First-principles data

compound  symmetry  case  theory  remark  isotropic ⁶⁹Ga hyperfine coupling a [MHz]  axial ⁶⁹Ga hyperfine coupling b (A∥ = a + 2b) [MHz]
wurtzite GaN  P63mc  Tc on Ga's site, charge +1, spin 1/2, about Cs symmetry, nucleus: Ga with 4 N at 1.94 to 1.97 Å, 3.28 Å from the atom with the most spin, mean of 2 alike  hybrid DFT (HSE06)  the isotropic part lacks core polarization  6.24  1.51